At the a study of an altermagnet's splitting in HSE06 (with r2SCAN's k-mesh correction) level, NaMn2SbTe in I4_1md, tetragonal (remark: from a coarse k-mesh) shows a HSE06 mean altermagnetic band splitting of 0.228 eV. At the DFT (PBE) level, Fe2IrPt in P4/mmm, tetragonal shows a site magnetic moment (max.) of 2.85 μ_B, a μ0M of 0.00 T, an absolute DOS spin polarization at EF of 0.0 % and an energy change from FM to the most stable non-FM ordering of -144 meV per magnetic atom. In experiments on FePt0.5Ir0.5 (alloy), the ordered moment is 3 μB (powder, for Fe, neutron diffraction).